{"compound": "Ni at the Σ9 (114)[1-10] symmetric tilt grain boundary in fcc Rh", "system": "0.82 solute atoms per nm²", "method": "GGA-PBEsol", "remark": "the same calculation in r2SCAN missed its lab check", "segregation energy from its most stable site in bulk Rh (negative if bound) (most stable site) [eV]": -0.26}
{"compound": "Ga diffusion along the coincident-site Rh(111)/SiO2(0001) heterointerface (O-terminated α-quartz SiO2)", "system": "matched at 13:4 surface cells, rotated by 13.9°, SiO2 strained by -1.5% and -1.5%", "method": "GGA-PBEsol", "remark": "the same calculation in r2SCAN missed its lab check; an idealized interface", "segregation energy from its most stable site in bulk Rh (negative if bound) [eV]": -0.83}
{"compound": "boundary diffusion of Cl along the commensurate (coincidence) Rh(111)/3C-SiC(111) interface, Si termination", "system": "matched at 4:3 surface cells, rotated by 30°, SiC strained by 0.7% and 0.7%", "method": "RPBE", "remark": "the same calculation in r2SCAN missed its lab check; an idealized interface", "segregation energy from its most stable site in bulk Rh (negative if bound) [eV]": -1.09}
{"compound": "diffusion of Ir along the Rh(111)–α-Al2O3(0001) coincidence boundary, Al2O3 being Al-terminated", "system": "matched at 3:1 surface cells, rotated by 30°, Al2O3 strained by -2.2% and -2.2%", "method": "GGA-PBEsol", "remark": "the same calculation in r2SCAN missed its lab check; an idealized interface; the cell's two interfaces act on each other across the thin layer", "segregation energy from its most stable site in bulk Rh (negative if bound) [eV]": -0.04}